First-principles data

## paramontroseite VO₂, temperature: 300
r2SCAN+U results
4-phonon to total scattering rate ratio τ_4ph⁻¹/τ_tot⁻¹ for heat-carrying modes (phonon BTE, r2SCAN+U, 300 K): 5.6 %
MFP above which phonons contribute half of κ_L at room temperature from the Boltzmann transport equation with r²SCAN+U: 42.0 nm

## Ga₂WN₄ in R3̄
DFT-r2SCAN results
shear modulus: 56 GPa
Young's modulus E: 150 GPa